Simulation summary

Task: estimate the GGA-PBE result for rocksalt tin antimonide.
Answer: heat of formation 0.01 eV atom⁻¹

Q: What does PET-OMAD-S (machine-learned potential) give for ordered Ga₀.₆Al₀.₄P₀.₈As₀.₂ (R3m, rhombohedral)?
A: The heat of formation is -0.44 eV atom⁻¹.